Calculated properties

Within Boltzmann equation in r2SCAN+U, SmBiV2W2O12 (P21) (temperature: 300) is found to have an average frequency-normalised phonon broadening at 300 K at the r2SCAN+U level of 2.3 % and a relative contribution of phonon coherences to the lattice thermal conductivity at 300 K (BTE, r2SCAN+U) of 21.68 %.

Within Boltzmann equation in r2SCAN+U, O3PbV (P4mm, #99) (temperature: 300) is found to have an average frequency-normalised phonon broadening at 300 K at the r2SCAN+U level of 1.8 % and a relative contribution of phonon coherences to the lattice thermal conductivity at 300 K (BTE, r2SCAN+U) of 1.47 %.

Ca4O5V (I4/m, #87) (temperature: 300) was studied in Boltzmann equation in r2SCAN+U, where its average frequency-normalised phonon broadening at 300 K at the r2SCAN+U level equals 1.4 % and its relative contribution of phonon coherences to the lattice thermal conductivity at 300 K (BTE, r2SCAN+U) equals 2.70 %.